First-principles data

crystal, space group, functional, calculated energy gap [eV]
C17H17N3Zn, C2/c, HSE06, 2.65